crystal  symmetry  case  functional  defect formation energy [eV]
WC-type ZrTe  -  neutral Zr vacancy (V_Zr), Zr-rich growth conditions  DFT-r2SCAN  1.95
Sr4RuO6  R-3c  neutral Sr vacancy, site 6a at 0 0 0.25, Sr-rich  DFT-r2SCAN  3.94
Ba7In2Se6F8  C2/m  neutral In vacancy, In-rich  DFT-r2SCAN  2.91
LaC₆N₉  Cmcm, orthorhombic  neutral N vacancy (V_N), at (0, 0.34, 0.01), Wyckoff 8f, μ_N at the N-rich limit  DFT-r2SCAN  1.92
C₁₆H₁₂Ag₂N₈  P1̄, triclinic  neutral Ag vacancy (V_Ag), Ag-rich growth conditions  r2SCAN+rVV10  1.62
Mg₂CrRh₅B₂  P4/mbm, tetragonal  neutral Mg vacancy (V_Mg), Mg-rich growth conditions  DFT-r2SCAN  3.08
Cu3Au-type TaIr₃  -  neutral Ta vacancy (V_Ta), Ta-rich growth conditions  DFT-r2SCAN  5.07
TiRh3  Pm-3m  neutral Rh vacancy, Rh-rich  DFT-r2SCAN  2.62
TiMn₂Pt  P4/mmm, tetragonal  neutral Ti vacancy (V_Ti), Ti-rich growth conditions  DFT-r2SCAN  2.20
HgZn₂S₃  Fdd2, orthorhombic  neutral Hg vacancy (V_Hg), Hg-rich growth conditions  DFT-r2SCAN  2.69
BaGeTeO6  P-6c2  neutral Ge vacancy, Ge-rich  DFT-r2SCAN  10.21
LaZn₁₃  Fm3̄c, cubic  neutral La vacancy (V_La), La-rich growth conditions  DFT-r2SCAN  3.68
ZnBe₃Se₄  P4̄3m, cubic  neutral Se vacancy (V_Se), Se-rich growth conditions  DFT-r2SCAN  4.31
CTGS (Ca₃Ga₃TaSi₂O₁₄)  -  neutral Ta vacancy (V_Ta), Ta-rich growth conditions  DFT-r2SCAN  15.97
Ca4Nb2O9  P21/c  neutral Ca vacancy, site 4e at 0.38 0.02 0.07, Ca-rich  DFT-r2SCAN  8.87
BaNb₄O₆  P4/mmm, tetragonal  neutral O vacancy (V_O), O-rich chemical potential, lattice site 1c, frac. coords. [0.5, 0.5, 0]  DFT-r2SCAN  5.66
1T-RhTe₂  P3̄m1, trigonal  neutral Te vacancy (V_Te), Te-rich growth conditions  r2SCAN+rVV10  2.25
GeSe₂  Fdd2, orthorhombic  neutral Se vacancy (V_Se), Se-rich growth, Wyckoff site 16b at x = 0.09, y = 0.23, z = 0.09  r2SCAN+rVV10  1.34
Ti₇TaN₈  Fm3̄m, cubic  neutral Ta vacancy (V_Ta), Ta-rich growth conditions  DFT-r2SCAN  1.18
Y₃Ni₇B₂  P6₃/mmc, hexagonal  neutral Y vacancy (V_Y), Wyckoff position 4f (1/3, 2/3, 0.03), Y-rich conditions  DFT-r2SCAN  -0.22
Mg₆NiO₈  Fm3̄m, cubic  neutral Ni vacancy (V_Ni), Ni-rich growth conditions  r2SCAN+U  7.38
Sc₄S  R3̄m, rhombohedral  neutral S vacancy (V_S), S-rich growth conditions  DFT-r2SCAN  4.50
Ni₃Sn₄  R3̄m, rhombohedral  neutral Sn vacancy (V_Sn), Sn-rich chemical potential, lattice site 6c, frac. coords. [0, 0, 0.2]  DFT-r2SCAN  1.35
SrSn₃  R3̄m, rhombohedral  neutral Sr vacancy (V_Sr), Sr-rich chemical potential, lattice site 6c, frac. coords. [0, 0, 0.14]  DFT-r2SCAN  2.50
CaNbO₃  Pnma, orthorhombic  neutral O vacancy (V_O), under oxygen-rich conditions, 8d position at fractional coordinates 0.2, 0.54, 0.7  DFT-r2SCAN  5.93
Ba₄GaSbO₈  Cmmm, orthorhombic  neutral Ga vacancy (V_Ga), Ga-rich growth conditions  DFT-r2SCAN  8.21
CuGa3P2Se2  P-4m2  neutral Se vacancy, Se-rich  DFT-r2SCAN  3.07
Heusler YAu₂In  -  neutral Au vacancy (V_Au), Au-rich growth conditions  DFT-r2SCAN  0.81
P₂Se₂O₉  Cc, monoclinic  neutral O vacancy (V_O), Wyckoff 4a, (x, y, z) = (0.49, 0.11, 0.38), O-rich chemical potentials  DFT-r2SCAN  1.83
CdZnSi₂As₄  I4̄, tetragonal  neutral Zn vacancy (V_Zn), Zn-rich growth conditions  DFT-r2SCAN  2.51
Bi₂O(SO₄)₂  P1̄, triclinic  neutral S vacancy (V_S), 2i, frac. coords. 0.34 0.08 0.58, μ_S at the S-rich limit  DFT-r2SCAN  7.93
Y11Sn10  I4/mmm  neutral Sn vacancy, site 8h at 0.37 0.37 0, Sn-rich  DFT-r2SCAN  0.87